First-principles data

crystal & symmetry & system & functional & remark & work function Φ [eV] \\
\hline
Ir3Ni & - & (100) film, about 8 Å thick, with Pt for the outermost Ir & r2SCAN & doubtful & 5.32 \\
rhombohedral Ca1 Ni1 O3 & R$\bar{3}$c, #167 & (11$\bar{2}$0) surface, 10.6 Å thick & LDA & - & 6.51 \\
tetragonal Ag1 Pd1 Sc1 & I4mm, #107 & (100) surface, 8.5 Å thick & PBEsol & - & 3.77 \\
BaRu2O6 & Pbam & (100) surface, 9.0 Å film & HSE06 & doubtful & 5.12 \\
ScAlGe & Cmcm & (100) surface, 9.8 Å film & r2SCAN+rVV10 & - & 3.97 \\
MoAl & Fd-3m & (001) surface, 4.6 Å film & r2SCAN & - & 3.98 \\
tetragonal Ga5 Pt1 Rh4 & P4/mmm, #123 & (101) surface, 8.6 Å thick & HSE06 & - & 3.80 \\
orthorhombic S1 Ti3 & Cmcm, #63 & (010) surface, 9.2 Å thick & PBEsol & - & 4.17 \\
full-Heusler MnCu$_{2}$In & - & (110) surface, 6.5 Å thick & r2SCAN+rVV10 & - & 4.58 \\
hexagonal Ag1 In3 Pt2 Y3 & P$\bar{6}$2m, #189 & (10$\bar{1}$0) surface, 20.0 Å thick & r2SCAN & - & 3.46 \\
monoclinic Ag2 In1 S1 Se2 & Cc, #9 & (010) surface, 6.2 Å thick & HSE06 & - & 6.16 \\
LaIrAs2 & R-3m & (11-20) surface, 10.2 Å film & PBEsol & - & 3.83 \\
monoclinic N5 Sn2 Ti3 & C2/m, #12 & (100) surface, 5.0 Å thick & HSE06 & - & 3.74 \\
hexagonal Ba2 Cu6 P3 & P$\bar{6}$2m, #189 & (10$\bar{1}$0) surface, 6.7 Å thick & PBEsol & - & 2.58 \\
Cs2PdTe2 & Immm & (100) surface, 6.1 Å film & HISS & doubtful & 2.81 \\
tetragonal Au2 Ca1 Sr2 & P4/mbm, #127 & (101) surface, 11.8 Å thick & PBEsol & - & 2.78 \\
orthorhombic Sb1 Sc1 Ti2 & Cmcm, #63 & (010) surface, 9.8 Å thick & r2SCAN & - & 2.55 \\
Co4PtNi & P6/mmm & (11-20) surface, 8.0 Å film & HSE06 & doubtful: the cells may be in different spin or electronic states, so their differences needn't come from the stated change & 4.57 \\
tetragonal Al4 Cr1 & I4/m, #87 & (001) surface, 10.3 Å thick & r2SCAN+SOC & doubtful & 4.50 \\
orthorhombic Al6 Au2 Pd1 & Immm, #71 & (100) surface, 4.2 Å thick & PBEsol & - & 4.61 \\
CaPtGe & P21/c & (001) surface, 3.5 Å film & HISS & - & 3.63 \\
tetragonal Ca4 In5 Y1 & P4/mmm, #123 & (110) surface, 8.0 Å thick & LDA & doubtful: the cells may differ in a second way, such as a distortion that only some of them made, so their differences needn't come from the stated change & 3.78 \\
TiPtAu & I4mm & (110) surface, 9.4 Å film & TASK & - & 4.29 \\
rhombohedral Co1 Ni1 Pt2 & R$\bar{3}$m, #166 & (11$\bar{2}$0) surface, 4.0 Å thick & vdW-DF-cx & - & 4.80 \\
Eu1 Hg3 & - & (0001) thin film, thickness ≈ 8 Å, La substituted for the outermost Eu & r2SCAN & - & 3.67 \\
TaRu3Ge2 & P4/mmm & (101) surface, 11.4 Å film & PBEsol & - & 4.64 \\
monoclinic Hf2 Ta1 Te6 & C2/m, #12 & 2D slab, 2-layer & BEEF-vdW & - & 4.80 \\
Ag1 Au1 Ga1 Sc1 & - & (110) thin film, slab thickness of about 9 Å & PBEsol & - & 4.14 \\
NbSiSb & P4/nmm & (101) surface, 13.3 Å film & r2SCAN+SOC & - & 4.79 \\
Cr1 Cu3 Pd3 & - & (0001) thin film, approximately 11 Å thick, indexed in the ordered unit cell, with V on the outermost Cr sites & HISS & doubtful: the cells may be in different spin or electronic states, so their differences needn't come from the stated change & 4.64 \\
MgTi2Ir2 & P4/mbm & (101) surface, 10.9 Å film & HSE06 & - & 3.73 \\
cubic Pu1 Rh3 & Pm$\bar{3}$m, #221 & (111) surface, 11.4 Å thick & HISS & - & 4.02 \\